DFT results

## dititanium nitride (R-3m)
r2SCAN+D3 results
calculated electronic band gap: 0.00 eV

## AuInSiTe₄ (I-4)
hybrid DFT (HSE06) results
calculated electronic band gap: 0.87 eV

## SrLa2Nb2WO12 (I41/a)
DFT (r2SCAN) results
calculated electronic band gap: 4.41 eV

## Cs4HgZnP2 (R-3m)
hybrid DFT (HSE06) results
calculated electronic band gap: 1.78 eV

## (NH4)2BiTeF3 (P3m1)
hybrid DFT (HSE06) results
calculated electronic band gap: 2.25 eV

## Bi₂Sb₂C₃H₆Te₅Cl₂ (P1)
hybrid DFT (HSE06) results
calculated electronic band gap: 0.91 eV

## Li10Au3Zn4GaAl2As10 (C2)
hybrid DFT (HSE06) results
calculated electronic band gap: 0.85 eV

## BaAg₈ (Cmcm)
DFT (PBEsol) results
calculated electronic band gap: 0.00 eV

## TaPt₂ (Cmcm)
revTPSS results
calculated electronic band gap: 0.00 eV

## KCaH₃ (Pnma)
hybrid DFT (HSE06) results
calculated electronic band gap: 4.52 eV

## Si₃As₄O₁₂ (P1)
hybrid DFT (HSE06) results
calculated electronic band gap: 5.02 eV

## KSiAsTe (Pca2₁)
hybrid DFT (HSE06) results
calculated electronic band gap: 2.11 eV

## Mg3HgPo4 (I-42m)
hybrid DFT (HSE06) results
calculated electronic band gap: 1.03 eV

## Y2Bi2Te3 (R-3m)
r2SCAN+D4 results
calculated electronic band gap: 0.00 eV

## Cs₃KBa₃Zn₄Sn₄Te₁₇ (R3m)
hybrid DFT (HSE06) results
calculated electronic band gap: 1.13 eV

## SiNOF₅ (P1)
hybrid DFT (HSE06) results
calculated electronic band gap: 4.85 eV